Calculated properties

Q: What does PBE0-D3(BJ)/SMD//B3LYP-D4 with 12 explicit outer waters give for the aqueous equilibrium C3H5O3⁻ ⇌ C3H4O3²⁻ + H⁺ (ligand, in any protonation state: L-lactate) (remark: the method's mean absolute error on like measurements is 1.6 log units)?
A: The pKa at 25 °C is 14.9.

Task: estimate the transition-state theory on PBEsol with r2SCAN+rVV10's prefactor result for a single C adatom on clean AlN(101̄0) (remark: the same calculation in r2SCAN+rVV10 missed its lab check on barriers).
Answer: rate per path of hopping in the easiest direction (25 °C) 6.6e-20 s⁻¹, rate per path of hopping in the easiest direction (100 °C) 2e-13 s⁻¹, rate per path of hopping in the easiest direction (250 °C) 5e-06 s⁻¹ and rate per path of hopping in the easiest direction (400 °C) 0.066 s⁻¹

Q: What does ωB97M-V//ωB97X-D3(BJ) give for the gas-phase dissociation SnCl3(StBu)⁺ → SnCl2(StBu)⁺ + Cl (remark: not checked against measurements)?
A: The dissociation energy at 0 K is 2.09 eV.

Task: estimate the r2SCAN+rVV10 result for polar orthorhombic (Pca21) ZrO2 with Gd on 6.25% of the cation sites and Nb on 6.25% of the cation sites (stress-free, one quasi-random Zr28Gd2Nb2O64 cell, single domain, axis 1 the long one and 3 along the polarization as counted from fluorite) (remark: not checked against measurements).
Answer: piezoelectric constant e33 -1.82 C/m², piezoelectric constant e31 -1.93 C/m², piezoelectric constant e32 -2.02 C/m², piezoelectric constant e15 -0.27 C/m² and piezoelectric constant e24 0.80 C/m²

Task: estimate the r2SCAN+rVV10 result for the Cu(111)/double-layer graphene coincidence interface containing Ag (one solute atom per 0.66 nm², matched at 12:13 surface cells, rotated by 16.1°, graphene strained by -1.5% and -1.5%) (remark: the same calculation in r2SCAN missed its lab check; an idealized interface, with no sites tried inside the graphene).
Answer: Rice-Wang change in the work of separation per solute atom (negative if embrittling) (solute on the graphene fracture surface) 2.86 eV and change in the work of separation per area (solute on the graphene fracture surface) 0.70 J/m²

Task: estimate the PBEsol on HSE06 geometries result for an aluminum dopant on a hafnium site in hafnium oxide (HfO₂) in Pca2₁, orthorhombic (charge +1, spin 1, about C1 symmetry, nucleus: Hf with 7 O at 2.08 to 2.22 Å, 2.16 Å from the atom with the most spin) (remark: a lower, rearranged state exists; the electron may be partly the host's own; the isotropic part lacks core polarization).
Answer: isotropic ¹⁷⁷Hf hyperfine coupling a -7.41 MHz and axial ¹⁷⁷Hf hyperfine coupling b (A∥ = a + 2b) -0.30 MHz

Q: What does r²SCAN give for an O atom (bonded to 2 In and 1 Ga; 3.94 Å from the defect) at interstitial H (charge -1; as a hydroxyl; nearest metals Zn at 2.4 Å, Ga at 2.5 Å, In at 2.7 Å, In at 2.7 Å and In at 2.7 Å) in amorphous indium gallium zinc oxide with an atomic ratio of In:Ga:Zn = 2:1:3 (remark: not checked against measurements; a learned potential made the glass; metals trap two of the electrons, and in HSE06 such forms are almost never as stable as charge +1; includes a lasting rearrangement of the glass; without the cell's charged background, about 0.2 eV higher per unit of positive charge; with the core hole its sign may differ)?
A: The initial-state O 1s binding-energy shift (relative to its element's mean in the defect-free film) is -0.32 eV and the initial-state O 1s binding-energy shift (relative to the same atom without the defect) is -0.37 eV.

Q: What does r²SCAN give for yttrium nickel germanide (YNi₂Ge₂) in I4/mmm, tetragonal (r2SCAN structure)?
A: The product ρλ of resistivity and mean free path (constant mean free path, along a) is 12.4 ×10⁻¹⁶ Ω m², the product ρλ of resistivity and mean free path (constant mean free path, along c) is 9.40 ×10⁻¹⁶ Ω m² and the product ρλ of resistivity and mean free path (constant mean free path, from the conductivity's mean over directions) is 11.2 ×10⁻¹⁶ Ω m².

Q: What does r²SCAN give for a cadmium dopant on an aluminum site in alpha-Al₂O₃ (net spin 1 μB at charge 0 and 0 μB at charge -1)?
A: The mass-weighted displacement ΔQ between the charge states (0/-1) is 1.63 amu^½ Å and the largest displacement of an atom between the charge states (0/-1) is 0.13 Å.

Task: estimate the rev-vdW-DF2//PBE0-D3(BJ) result for the gas-phase reaction Pt(CH3)3Cp → Pt(CH3)Cp + C2H6 (remark: the same calculation in ωB97M-V missed its lab check on main-group barriers).
Answer: activation enthalpy at 298 K (one step) 182.0 kJ/mol

Task: estimate the TASK result for substitutional Zn on an Hf site near the amorphous HfO₂/amorphous InGaZn₄O₇ interface (1.0 Å into the amorphous HfO2 from interface 1, at a site bonded to 5 O) (remark: one site in one model; a metastable level in HSE06; the glass itself may hold the carrier; the same calculation in HSE06 missed its lab check).
Answer: transition level above valence band of amorphous InGaZn4O7 (+2/+1) 0.31 eV, transition level above valence band of amorphous InGaZn4O7 (+1/0) 0.13 eV, transition level above valence band of amorphous InGaZn4O7 (0/-1) 0.66 eV and transition level above valence band of amorphous InGaZn4O7 (-1/-2) 0.48 eV

Q: What does r2SCAN+rVV10 give for a free-standing HfO₂ slab (parent phase: tetragonal P42/nmc, orientation: (101), cation layers: 6) (indexed on a 3.6 × 3.6 × 5.2 Å cell, 1×2 cell, bare, doped with 2 Y for Hf and 1 O vacancy per 89 Å² cell, dopants in the second cation layer) (remark: not checked against measurements; the doped film is only metastable; the k-mesh can miss a band edge)?
A: The ionisation energy (face near the dopants) is 6.90 eV, the ionisation energy (far face) is 7.26 eV, the electron affinity (face near the dopants) is 2.13 eV, the electron affinity (far face) is 2.49 eV and the calculated band gap (counting any surface states) is 4.77 eV.

Q: What does HSE06 on r2SCAN geometries give for an In atom (bonded to 6 O; 3.21 Å from the defect) at interstitial H (charge +1; as a hydroxyl; nearest metals In at 2.5 Å, Zn at 2.5 Å, Zn at 2.5 Å, Zn at 2.7 Å and In at 2.8 Å) in amorphous indium gallium zinc oxide with an atomic ratio of In:Ga:Zn = 1:1:4 (remark: such values missed their lab check, which had only other elements; a learned potential made the glass; includes a lasting rearrangement of the glass)?
A: The quadrupole coupling C_Q of ¹¹⁵In is 156 MHz.

Q: What does rev-vdW-DF2 give for adsorbed MoO₂(CH₃)Cl on Mo(110) (remark: this method missed its lab check)?
A: The formation energy (against Mo(s), CH4(g), HCl(g), H2O(g) and H2(g)) is -3.56 eV.

Task: estimate the ωB97M-V/SMD//B3LYP-D4 with no outer waters result for aqueous [Au(C2H3N3)(H2O)]⁺ (linear, singlet, ligand bound by 1 ring N, protonated at ring N; ligand, in any protonation state: 1,2,4-triazole).
Answer: intrinsic atomic orbital charge on Au 0.55 e, intrinsic atomic orbital charge on the 1,2,4-triazole ligand 0.27 e, intrinsic atomic orbital charge on the water ligand 0.18 e and intrinsic atomic orbital charge on the most positive H 0.454 e

Task: estimate the r²SCAN result for interstitial Ni in organosilicate glass (SiCOH) with a CH3/Si ratio of 2/3 (charge +1, mean over cells) (remark: not checked against measurements; the glass is a bond-switching model).
Answer: barrier to migrate 10 Å from its lowest site 1.03 eV